Task: estimate the r2SCAN+rVV10 result for CsHgGa₂Br₈ [R3̄, #148].
Answer: volume 33.3 Å³/atom

Q: What does r²SCAN give for Y4Ni2C5 [Pmm2]?
A: The reflectance (450 nm) is 36 %, the reflectance (550 nm) is 43 %, the reflectance (633 nm) is 44 % and the reflectance (650 nm) is 44 %.